Simulation summary

crystal & space group & case & method & density of states within about 0.2 eV of the Fermi level [states/eV per atom] & mean Fermi velocity [10⁵ m/s] & energy relative to the unstrained cell [meV/atom] & uniaxial stress, positive in tension [GPa] \\
\hline
fluorite-type PtAl2 & Fm-3m & -2.4% uniaxial strain along [111] & rev-vdW-DF2 & 0.400 & 9.705 & 3.627 & -2.759 \\